First-principles data

Task: estimate the r2SCAN+rVV10 result for a 3-atom Mg cluster on bare Si(100), with buckled dimers (p(2×2)) (lowest form found, unreacted with the surface) (remark: this method missed its lab check; may include a change of the surface itself).
Answer: binding energy per atom against isolated adatoms (positive if bound) -0.17 eV and energy to detach one atom as an isolated adatom -0.36 eV